## fluorinated monoclinic HfO₂(001) surface with 7.6 bridging F atoms per nm², As atom (bonded to 3 H, and to Hf of the surface) of intact adsorbed AsH3, 0.95 nm⁻² coverage
PBEsol ΔSCF on r2SCAN+rVV10 geometries results
remark: not checked against measurements; one of several forms of this termination; the surface is metastable, as it has a lower form
E_B(As 3d5/2) − E_B(As 3d5/2 of As bonded to 3 H in gas-phase AsH₃): -0.10 eV

## clean In₀.₅Ga₀.₅As(110) surface, surface As atom (bonded to Ga and In, and to N of the adsorbate; 1.2 Å above the adsorbate-free surface's top heavy atom) beside reacted NF3 (split into F2N (on As) and F (on Ga and In)), 0.69 nm⁻² coverage
HSE06 ΔSCF on r2SCAN+rVV10 geometries results
remark: its lab check passed, but had no case like this; the alloy is an ordered stand-in; other products may be lower
As 3d5/2 binding energy shift relative to the substrate peak: 0.62 eV

## clean GaAs(110) surface, surface As atom (bonded to 3 Ga, and to Mo of the adsorbate; 0.2 Å below the adsorbate-free surface's top heavy atom) beside intact adsorbed MoF6, 0.74 nm⁻² coverage
HSE06 ΔSCF on r2SCAN+rVV10 geometries results
remark: its lab check passed, but had no case like this
As 3d5/2 binding energy shift relative to the substrate peak: 0.35 eV